Calculated properties

In2SeS (P3m1), sheet, 2 layers by PET-MAD-S 1.6+D3(BJ) (machine-learned potential) => cleavage energy E_cl 0.30 J/m²
BN (Fmm2), sheet, 4 layers by rev-vdW-DF2 => cleavage energy E_cl 0.37 J/m²
ordered WS0.25Se1.75 (Cm, #8), atomically thin sheet, 2-layer stack by r2SCAN+D3(BJ) => cleavage energy E_cl 0.47 J/m²
Bi2Te3 (R-3m), sheet, 1 layer by r2SCAN+rVV10 => cleavage energy E_cl 0.30 J/m²
BiSbSeTe2 (R3m), sheet, 2 layers by PBE+D3(BJ) => cleavage energy E_cl 0.50 J/m²
HfPtSSe3 (Pm, #6), atomically thin sheet, layer count 1 by LDA => cleavage energy E_cl 0.35 J/m²
ordered GeS0.5Se0.5 (P2_1/m, #11), atomically thin sheet, 2-layer stack by LDA => cleavage energy E_cl 0.57 J/m²
carbon (C) (R-3m, #166), atomically thin sheet, 3-layer stack by vdW-DF-cx => cleavage energy E_cl 0.49 J/m²
2H-tantalum disulfide, atomically thin sheet, 2-layer stack by LDA => cleavage energy E_cl 0.28 J/m²
ordered In0.5Ga0.5Se (C2/m, #12), atomically thin sheet, 3-layer stack by PBE+D3(BJ) => cleavage energy E_cl 0.47 J/m²
WSSe (Imm2, #44), atomically thin sheet, 2-layer stack by PET-OMAD-S+D3(BJ) (machine-learned potential) => cleavage energy E_cl 0.93 J/m²
H2FeO2 (P-3m1), sheet, 3 layers by rev-vdW-DF2 => cleavage energy E_cl 0.54 J/m²
tetradymite-type Sb2SeTe2, atomically thin sheet, 2-layer stack by PBE+D3(BJ) => cleavage energy E_cl 0.45 J/m²
SnSSe (C2/m, #12), atomically thin sheet, layer count 1 by LDA => cleavage energy E_cl 0.21 J/m²
BiSbTe3 (R3m), sheet, 1 layer by PBE+D3(BJ) => cleavage energy E_cl 0.46 J/m²
PbGeSi6C6Sn2 (Pm), sheet, 2 layers by rVV10 => cleavage energy E_cl 0.43 J/m²